Simulation summary

MgCo4Ga3 in R-3m by r2SCAN → nearest-neighbour bond length d(Co–Ga) 2.43 Å, nearest-neighbour bond length d(Mg–Co) 2.53 Å
Br4HgLiNa in Imma by r2SCAN+rVV10 → nearest-neighbour bond length d(Hg–Br) 2.64 Å, nearest-neighbour bond length d(Li–Br) 2.71 Å, nearest-neighbour bond length d(Na–Br) 2.86 Å
AlNa4O6Sb in C2 by r2SCAN → nearest-neighbour bond length d(Al–O) 1.97 Å, nearest-neighbour bond length d(Sb–O) 2.01 Å, nearest-neighbour bond length d(Na–O) 2.24 Å
sodium vanadium jarosite (H6NaO14S2V3) by r2SCAN+U → nearest-neighbour bond length d(H–O) 0.98 Å, nearest-neighbour bond length d(S–O) 1.47 Å, nearest-neighbour bond length d(V–O) 1.99 Å, nearest-neighbour bond length d(Na–O) 2.75 Å
YbTcRhSi2 in I-4m2 by r2SCAN → nearest-neighbour bond length d(Rh–Si) 2.38 Å, nearest-neighbour bond length d(Tc–Si) 2.38 Å, nearest-neighbour bond length d(Yb–Tc) 3.18 Å
As4HfNi3PdTiZr in Pm by r2SCAN → nearest-neighbour bond length d(Ni–As) 2.38 Å, nearest-neighbour bond length d(Pd–As) 2.48 Å, nearest-neighbour bond length d(Ti–As) 2.49 Å, nearest-neighbour bond length d(Zr–As) 2.70 Å, nearest-neighbour bond length d(Hf–Ni) 2.72 Å
Hf5N4Sc in C2/m by r2SCAN → nearest-neighbour bond length d(Hf–N) 2.20 Å, nearest-neighbour bond length d(Sc–N) 2.21 Å
Ag2CeCl9K3 in P-3m1 by r2SCAN+rVV10 → nearest-neighbour bond length d(Ag–Cl) 2.60 Å, nearest-neighbour bond length d(Ce–Cl) 2.63 Å, nearest-neighbour bond length d(K–Cl) 3.15 Å
La2Co4GaGe3 in P-4m2 by r2SCAN → nearest-neighbour bond length d(Co–Ge) 2.43 Å, nearest-neighbour bond length d(Co–Ga) 2.44 Å, nearest-neighbour bond length d(La–Co) 3.18 Å
Sb3Sn3Y10 in P-62m by r2SCAN → nearest-neighbour bond length d(Y–Sb) 3.06 Å, nearest-neighbour bond length d(Y–Sn) 3.07 Å
K2MgP2Zn in Ibam by r2SCAN → nearest-neighbour bond length d(Zn–P) 2.53 Å, nearest-neighbour bond length d(Mg–P) 2.60 Å, nearest-neighbour bond length d(K–P) 3.21 Å
CuMgZn11 in C2/m by r2SCAN → nearest-neighbour bond length d(Cu–Zn) 2.51 Å, nearest-neighbour spacing d(Zn–Zn) 2.52 Å, nearest-neighbour bond length d(Mg–Zn) 3.04 Å
Ga2ZnZr6 in P-62m by r2SCAN → nearest-neighbour bond length d(Zr–Zn) 2.73 Å, nearest-neighbour bond length d(Zr–Ga) 2.83 Å
CaO6Pd3 in Cmmm by r2SCAN → nearest-neighbour bond length d(Pd–O) 1.98 Å, nearest-neighbour bond length d(Ca–O) 2.31 Å
Pt2RuV in P4/mmm by r2SCAN → nearest-neighbour spacing d(Pt–Pt) 2.68 Å, nearest-neighbour bond length d(V–Ru) 2.68 Å
AgCrO4 in P21/c by r2SCAN → nearest-neighbour bond length d(Cr–O) 1.60 Å, nearest-neighbour bond length d(Ag–O) 2.10 Å